In3AlN4 in No. 156 | r2SCAN | total magnetic moment per atom: 0.0 μB/atom
BeP2N4 in R-3, (3-1-21) surface | r²SCAN+rVV10 | surface energy per unit area: 2.6 J/m^2
CuAu-ordered InGaSb2 in P-4m2, neutral In vacancy | r²SCAN+rVV10 | vacancy-induced change in total magnetic moment: 0.00 Bohr magnetons
Li2MgAl20 in No. 65 | r2SCAN | V/N: 16 Å³/atom
Cu3OCl2 (010) in No. 44 | r2SCAN | ionisation energy: 5.8 eV
Rb2CaSnO4 in No. 82 | HSE06 | calculated minimum direct band gap: 4.39 eV
Zr7N9 (101) in No. 12 | r2SCAN | E_vac − EF: 3.6 eV
Li2Zn3SnS6 (001) in No. 113 | r2SCAN | ionisation energy: 5.0 eV
Y11Al23Ge2N36 in P1 | r²SCANh | ΔHf: -1.6 eV per atom
LiCrSiO4 in No. 91 | r²SCAN+U | modulus of rigidity (G): 120 GPa | Young's modulus of elasticity: 295 GPa
Ti4(CN2)N4 in Immm, (101) surface | r2SCAN | surface energy per unit area: 0.8 J/m^2
LaIn2 (103) in No. 74 | r2SCAN | E_vac − EF: 3.7 eV